Formula	Symmetry	System	Functional	Remark	Result
La2Te3MoO12	Pnma	Bi_Te (6-fold site), substitution level 1/12	HISS	doubtful: the cell isn't fully relaxed	calculated widest gap near the Fermi level 3.202 eV; calculated gap between filled and empty levels 1.950 eV; net spin moment of the cell 1 μB; largest spin moment on one atom 0.435 μB
CdAl2SnO6	R3	Al_Sn^{0}, 40-atom host supercell	DD-r²SCANH	doubtful: the moment doesn't fit the electron count, so bands are partly filled on this k-mesh	calculated widest gap near the Fermi level 4.278 eV; calculated gap between filled and empty levels 0.000 eV; net spin moment of the cell 0.500 μB; largest spin moment on one atom 0.080 μB
tetragonal Rb2KInF6	-	Pb_In, substitution level 1/4	DFT-PBEsol	doubtful	calculated widest gap near the Fermi level 2.581 eV
NiBi2PtO6	R3	V_O^{0} (2-fold site), 30-atom host supercell	DD-r²SCANH	-	calculated widest gap near the Fermi level 1.937 eV; calculated gap between filled and empty levels 1.937 eV; net spin moment of the cell 6 μB; largest spin moment on one atom 1.694 μB